[DD-RSH-CAM] Al7BN8 [Cm], Zr on Al's site, an ordered alloy, on the 4b site with 4 N neighbours at a mean 1.90 Å: distance from the Zr atom to its nearest neighbour, N (charge +1) = 1.99 Å, displacement of the Zr atom from the lattice site (charge +1) = 0.10 Å, distance from the Zr atom to its nearest neighbour, N (charge 0) = 2.05 Å, displacement of the Zr atom from the lattice site (charge 0) = 0.13 Å, distance from the Zr atom to its nearest neighbour, N (charge -1) = 2.07 Å, displacement of the Zr atom from the lattice site (charge -1) = 0.16 Å
[DFT (r2SCAN)] YAl3N4 [Cm], Zr on Al's site, an ordered alloy, on the 2a site with 4 N neighbours at a mean 1.95 Å: distance from the Zr atom to its nearest neighbour, N (charge +1) = 2.03 Å, displacement of the Zr atom from the lattice site (charge +1) = 0.18 Å
[DD-RSH-CAM] orthorhombic tritantalum pentanitride, Zr_Ta, Wyckoff position 4c, coordinated by 6 N at an average distance of 2.08 Å: distance from the Zr atom to its nearest neighbour, N (charge +3) = 2.10 Å, displacement of the Zr atom from the lattice site (charge +3) = 0.16 Å